{"formula": "manganese (Mn)", "sg": "Fm-3m, no. 225", "xc": "GGA-PBEsol", "density of states N(E) averaged over approximately E_F ± 0.4 eV [states/eV per atom]": 1.440}
{"formula": "Hf3Fe2In3", "sg": "P31m", "case": "Sn substituting for In, 1 in 9", "xc": "HSE06 hybrid DFT", "density of states N(E) averaged over approximately E_F ± 0.4 eV [states/eV per atom]": 0.528}